DFT results

* Sb(SH)2⁻ + SH channel of dissociative attachment to Sb(SH)3 in the gas phase: B2GP-PLYP-D3(BJ)//ωB97X-D3(BJ) (remark: not checked against measurements) thermochemical threshold energy at 0 K 0.73 eV
* amorphous 5:1:6 indium-gallium-zinc oxide, In atom (bonded to 5 O; 3.74 Å from the defect) at an O vacancy (charge 0; the missing O was bonded to 1 In, 1 Ga and 1 Zn; nearest metals Zn at 1.5 Å, Ga at 1.7 Å, In at 2.7 Å, Zn at 3.2 Å and Zn at 3.4 Å): r2SCAN meta-GGA (remark: such values missed their lab check, which had only other elements; a learned potential made the glass; it may ionize in a larger cell) quadrupole coupling C_Q of ¹¹⁵In -252 MHz, field-gradient asymmetry η 0.61
* gas-phase reaction AlI → Al + I: CCSD(T)//PBE0-D3(BJ) (remark: not checked against measurements) reaction enthalpy at 298 K 351.4 kJ/mol
* step H2* + O* → OH* + H* on Mo(110) with a preadsorbed O coverage of 10.7 nm⁻², 1.12 nm² cell: r²SCAN+rVV10//rev-vdW-DF2 (remark: the same calculation in rev-vdW-DF2 missed its lab check on clean surfaces' barriers; the layer has a lower arrangement that the search missed; the layer rearranges into a higher form than its reference, and a lower one may exist) activation barrier from the separately adsorbed reactants 1.43 eV
* SiO2 (amorphous, 4.1 surface OH per nm²), Hf atom (in C2H6HfO2; bonded to 2 O, and to 3 O of the surface) of the adsorbed product of the step O-H* + O-Hf(OMe)3* → (O)2Hf(OMe)2* + MeOH (earlier: Hf(OMe)4 monomer binds at O-H and loses OMe as MeOH), coverage 0.69 per nm²: r²SCAN ΔSCF on r²SCAN+rVV10 geometries (remark: its lab check passed, but had no case like this; one small patch, and a learned potential made the glass; the surface is metastable, as it has a lower form; its calibration, in a metal, may not carry over; the product may have lower forms; less sure for a transition metal in a compound) core-level Hf 4f7/2 binding energy (from the vacuum level of the adsorbate-free surface, calibrated to one measured line) 22.49 eV
* amorphous HfO2 with 6.7 OH per nm², reaction O-H* + HfCp2Cl2 → O-Hf(C5H5)2Cl* + HCl (HfCp2Cl2 = dichlorobis(cyclopentadienyl)hafnium) at a full inhibitor layer of acetylacetone (enol) (bound by Hacac + OH* → C5H7O2* + H2O; 3.3 per nm²), 1.19 nm² cell, gas at 10 Pa: transition-state theory on HSE06-D3(BJ)//r²SCAN+rVV10 (remark: not checked against measurements; from a constrained structure, not a true saddle; one patch of a glass that a learned potential made; the final products' energy is unknown; with estimated vibrations) log10 of the net rate per site in s⁻¹, ignoring competing reactions (150 °C) -34.5, log10 of the net rate per site in s⁻¹, ignoring competing reactions (250 °C) -28.0, log10 of the net rate per site in s⁻¹, ignoring competing reactions (350 °C) -23.6
* amorphous indium gallium oxide with an atomic In:Ga ratio of 3:1, O atom (bonded to 3 In; 3.61 Å from the defect) at an O vacancy (charge +2; the missing O was bonded to 2 In and 1 Ga; nearest metals In at 2.1 Å, Ga at 2.4 Å, In at 2.8 Å, In at 3.1 Å and In at 3.5 Å): HSE06 on r²SCAN geometries (remark: such values missed their lab check; a learned potential made the glass; includes a lasting rearrangement of the glass) quadrupole coupling C_Q of ¹⁷O 6.30 MHz
* atomic C adsorbate on the Rh(100) slab, 1.7 C atoms/nm², most stable site: r²SCAN+rVV10 on rescaled rev-vdW-DF2 geometries (remark: the same calculation in rev-vdW-DF2 missed its lab check on pure metals) adsorption energy (C taken from gaseous CH4 minus 2 H2, negative if exothermic) 0.66 eV
* NH2O⁻-induced splitting of the Si–N bond of the water-solvated silicon nitride cluster SiF3-NHSiH3, 3 further explicit waters, etchant at 1 mol/L, associative path: r²SCAN-D4/SMD//B3LYP-D4 (remark: this method missed its lab check) Gibbs energy of the third intermediate relative to the separated reactants (adduct, 25 °C) -28.8 kJ/mol, Gibbs energy of the fourth intermediate relative to the separated reactants (adduct, 25 °C) -49.1 kJ/mol, Gibbs energy of the fifth intermediate relative to the separated reactants (adduct, 25 °C) -78.1 kJ/mol, Gibbs energy of the product complex relative to the separated reactants (25 °C) -88.3 kJ/mol
* C14 HfAl2 in P63/mmc, r2SCAN structure: PBEsol + Boltzmann transport with a constant relaxation time (remark: the same calculation in r2SCAN missed its lab check on Hall coefficients for a constant mean free path; a component's sign depends on the scattering that is assumed) ordinary weak-field Hall coefficient at 295 K (negative if electron-like) (field along a) 7.42 ×10⁻¹⁰ m³/C, ordinary weak-field Hall coefficient at 295 K (negative if electron-like) (field along c) -10.2 ×10⁻¹⁰ m³/C, ordinary weak-field Hall coefficient at 295 K (negative if electron-like) (averaged over directions) 1.56 ×10⁻¹⁰ m³/C
* alpha-aluminum oxide in No. 167, interstitial platinum atom (Pt_i), in its lowest form at each charge: DD-r²SCAN (remark: the supercell may bias an open shell's anisotropy; not checked against measurements) slope of the formation energy with tensile biaxial strain in the (001) plane (charge +1, Fermi level at the valence band top) -413 meV/%, slope of the formation energy with tensile strain under uniaxial stress along [100] (charge +1, Fermi level at the valence band top, minimum over orientations) -158 meV/%, slope of the formation energy with tensile strain under uniaxial stress along [100] (charge +1, Fermi level at the valence band top, maximum over orientations) -132 meV/%
* amorphous Si3N4 surface with 4.3 NH2 nm⁻² and 4.3 NH nm⁻², reaction N-H* + Hf(NMe2)4 → N-Hf(NMe2)3* + HNMe2 (Hf(NMe2)4 = tetrakis(dimethylamido)hafnium) at a full inhibitor layer of butyltrihydroxysilane (bound by Si(nBu)(OH)3 + NH2* → SiC4H11O3* + NH3; 3.4 per nm²), less one molecule per cell,, 1.16 nm² cell: r²SCAN+rVV10 (remark: not checked against measurements; its edge-sharing tetrahedra may be unusually reactive; one patch of a glass that a learned potential made; the reference layer relaxed to a lower form; the separated products may be too high; the slab has a lower form) reaction energy (from the separated reactants to the separated products) -0.23 eV
* low-density amorphous structure of InGaZnO4 at 5.53 grams per cubic centimetre, Ga atom (bonded to 4 O at 1.84 to 1.92 Å), defect-free, quenched sample 7: r²SCAN with semicore states (remark: such values missed their lab check; a learned potential made the glass; the sign means little, as η is near 1) quadrupole coupling C_Q of ⁷¹Ga 13.0 MHz
* isolated neutral Ar–Sc diatomic system, lowest electronic state found, relative to the separate atoms: scalar-relativistic Hartree-Fock (remark: not checked against measurements) interaction energy (3 Å apart) 0.412 eV, interaction energy (3.25 Å apart) 0.281 eV, interaction energy (3.5 Å apart) 0.188 eV
* Ta in Im-3m, Ni on Ta's site: r2SCAN meta-GGA (remark: not checked against measurements) solution energy (against bulk Ni) 0.09 eV
* amorphous indium zinc oxide with an atomic In:Zn ratio of 1:2, O atom (neighbours Zn at 1.93 Å (which has 4 O), Zn at 1.93 Å (3 O), Zn at 1.95 Å (4 O), Zn at 2.06 Å (4 O); 3.12 Å from the defect) at an O vacancy (charge +1; the missing O was bonded to 1 In and 2 Zn; nearest metals Zn at 1.9 Å, Zn at 1.9 Å, In at 2.1 Å, Zn at 3.3 Å and Zn at 3.4 Å): r2SCAN meta-GGA (remark: not checked against measurements; a learned potential made the glass; this form is never the stable one in HSE06) isotropic ¹⁷O hyperfine coupling -28.9 MHz, principal ¹⁷O hyperfine value (smallest in size) -19.1 MHz, principal ¹⁷O hyperfine value (middle in size) -19.2 MHz, principal ¹⁷O hyperfine value (largest in size) -48.3 MHz
* adsorbed Co cluster of size n = 4 on Ru(0001), lowest flat-lying form: r²SCAN+rVV10 (remark: the program warned about an electronic state) shortest Co-Co distance within the cluster 2.52 Å, shortest distance to a surface Ru atom 2.42 Å, net Bader charge on the cluster 0.58 e, net Hirshfeld spin moment on the cluster 8.3 μB, adhesion energy against the free cluster frozen in this shape (positive if bound) 10.70 eV
* amorphous Ga-Zn oxide (Ga:Zn = 1:5), Zn atom (bonded to 3 O; 3.69 Å from the defect) at an O vacancy holding one H (charge -1; as H on metal; the missing O was bonded to 4 Zn; nearest metals Zn at 1.7 Å, Zn at 2.1 Å, Zn at 2.2 Å, Zn at 2.7 Å and Ga at 3.1 Å): r2SCAN meta-GGA (remark: not checked against measurements; a learned potential made the glass; it may ionize in a larger cell; metals trap two of the electrons, and in HSE06 such forms are almost never as stable as charge +1; without the cell's charged background, about 0.2 eV higher per unit of positive charge; with the core hole its sign may differ) initial-state Zn 1s binding-energy shift (relative to its element's mean in the defect-free film) 0.40 eV, initial-state Zn 1s binding-energy shift (relative to the same atom without the defect) 0.00 eV
* the gas-phase ion-pair formation e⁻ + Ru(CO)(NH3) → Ru(NH3)⁻ (as loosely held pieces) + CO⁺ + e⁻: r²SCAN-D4//ωB97X-D3(BJ) (remark: not checked against measurements) thermochemical threshold energy at 0 K 16.41 eV
* nitrided SiO2 on Si(110), model's 2 Si atoms bonded to three Si and one H in the Si in a stack: PBEsol on HSE06 geometries (remark: atoms' shifts narrowly missed their lab check; one small model of the interface; the frozen core made Si's shifts 12% too large in test molecules) mean initial-state Si 2p binding-energy shift (relative to the mean line inside the Si) -0.35 eV, lowest initial-state Si 2p binding-energy shift (relative to the mean line inside the Si) -0.41 eV, highest initial-state Si 2p binding-energy shift (relative to the mean line inside the Si) -0.29 eV
* clean Si(100)-p(2×2) with asymmetric dimers, etch step CH2F2(g) → CH2F (on 1 Si) + F (on 1 Si) (CH2F2 breaking its C-F bond), 1.18 nm² cell: RPBE//r²SCAN+rVV10 (remark: not checked against measurements) activation barrier (from the adsorbed state) 0.34 eV, transition-state energy (relative to the separated reactants) 0.55 eV, reverse barrier 3.01 eV, overall barrier (largest rise from any state to a later one) 0.55 eV
* bare Pt(111) surface, ordered monolayer of the thiol C8H18S (R-SH → RS* + ½ H2, R = octyl): BEEF-vdW on rev-vdW-DF2 geometries (remark: this kind of calculation missed its lab check) packing density with the lowest energy per molecule (out of 3.75, 4.28 and 5) 3.75 molecules/nm²
* gaseous Ru(C2H4), name: (ethylene)ruthenium: ωB97M-V//ωB97X-D3(BJ) (remark: spin-contaminated) Ru 5s share of the extra electron's orbital in the relaxed anion 77 %, Ru 4d share of the extra electron's orbital in the relaxed anion 6 %, share of the extra electron's orbital in the relaxed anion that lies outside the free atoms' occupied shells 14 %, root-mean-square radius of the extra electron's orbital in the relaxed anion 2.9 Å
* charge-compensated Al/Ge co-doped polar orthorhombic Hf0.5Zr0.5O2 (Pca2_1) with Al on 6.25% and Ge on 3.12% of cation sites and vacancies on 1.56% of O sites, stress-free, one quasi-random Zr15Hf14Al2GeO63 cell, single domain, axis 1 the long one and 3 along the polarization as counted from fluorite: HSE06 hybrid DFT (remark: not checked against measurements; the polar phase is strongly distorted) elastic constant C11 267 GPa, elastic constant C22 393 GPa, elastic constant C33 397 GPa, elastic constant C23 133 GPa, elastic constant C13 74 GPa, elastic constant C12 111 GPa
* amorphous indium zinc oxide with an atomic In:Zn ratio of 1:1, 12 O atoms (those within 4 Å of the defect) at interstitial H (charge -1; as H on metal; nearest metals In at 1.8 Å, Zn at 2.3 Å, Zn at 2.6 Å, Zn at 2.7 Å and In at 3.2 Å): r2SCAN meta-GGA (remark: not checked against measurements; a learned potential made the glass; usually not the lowest form at this charge; without the cell's charged background, about 0.2 eV higher per unit of positive charge) mean initial-state O 1s binding-energy shift (relative to the same atoms without the defect) -0.12 eV
* amorphous 4:2:3 indium-gallium-zinc oxide, H atom (neighbours Zn at 1.70 Å (which has 3 O), Zn at 1.75 Å (3 O), In at 2.39 Å (5 O); nearest O at 2.67 and 2.76 Å) at interstitial H (charge -1; as H on metal; nearest metals Zn at 1.7 Å, Zn at 1.8 Å, In at 2.4 Å, In at 3.2 Å and Ga at 3.2 Å): HSE06 on r²SCAN geometries (remark: such values missed their lab check, which had only other elements; a learned potential made the glass; usually not the lowest form at this charge; includes a lasting rearrangement of the glass) quadrupole coupling C_Q of ²H 0.051 MHz, field-gradient asymmetry η 0.64
* non-crystalline SiBCN with 8 atom % H (represented by Si28B24N54C8H10), reaction Si-N + H2 → Si-H + H-N of one molecule with one Si-N bond, at one 1.97 Å bond picked for a low transition state, with the attacked Si bonded to 4 N, and the leaving N to 1 B and 3 Si at angles of 82°, 106° and 126° to the bond: rev-vdW-DF2 on r²SCAN+rVV10 geometries (remark: not checked against measurements; the glass is a bond-switching model; this glass's gap and easiest reactions may be those of defects) energy of the molecule beside the bond before it reacts (relative to the free gas and the empty glass) -0.13 eV
* surface reaction CH3C(C)C_ads → CH3CC_ads + C_ads over Ir(111): harmonic transition-state theory on rev-vdW-DF2 (remark: this method missed its lab check on barriers) log10 of the forward rate constant in s⁻¹ (200 °C) 2.5, log10 of the forward rate constant in s⁻¹ (300 °C) 4.5, log10 of the forward rate constant in s⁻¹ (400 °C) 5.9, log10 of the backward rate constant in s⁻¹ (300 °C, per site at unit coverages) 4.2
* a-Si4O5N2, reaction Si-N + HF → Si-F + H-N of one molecule with one Si-N bond, at one 1.71 Å bond picked as typical, with the attacked Si bonded to 1 O and 3 N, and the leaving N to 3 Si at angles of 113° and 119° to the bond: rev-vdW-DF2 on r²SCAN+rVV10 geometries (remark: not checked against measurements; a learned potential made the glass) energy of the molecule beside the bond before it reacts (relative to the free gas and the empty glass) -0.43 eV
* CH3OH/W(110) adsorption system: optB88-vdW//rev-vdW-DF2 (remark: the same calculation in rev-vdW-DF2 missed its lab check) adsorption energy (negative if bound) -0.92 eV, formation energy (against CH4(g), H2O(g) and H2(g)) 0.23 eV
* reaction Al(CH3CH(CH2)CH3)3F* + TiF3* → Al(CH3CH(CH2)CH3)2F* + Ti(CH3CH(CH2)CH3)F3* on Al-terminated γ-TiAl(110): harmonic transition-state theory on r²SCAN+rVV10//rev-vdW-DF2 (remark: the same calculation in rev-vdW-DF2 missed its lab check on barriers; the slab's lower magnetic state isn't used) log10 of the backward rate constant in s⁻¹ (300 °C, per site at unit coverages) 1.6
* wurtzite gallium(III) nitride, antimony incorporated on the nitrogen sublattice (Sb_N), charge +1, spin 1/2, about C1 symmetry, nucleus: N with 4 Ga at 1.91 to 1.98 Å, 3.26 Å from the atom with the most spin: HSE06 hybrid DFT isotropic ¹⁴N hyperfine coupling a 11.1 MHz, axial ¹⁴N hyperfine coupling b (A∥ = a + 2b) 4.65 MHz, quadrupole coupling eQVzz/h of ¹⁴N 0.54 MHz, field-gradient asymmetry η 0.40, net spin on the atom (in its Voronoi cell) 0.088 electrons, net s spin on the atom (in its PAW sphere) 0.005 electrons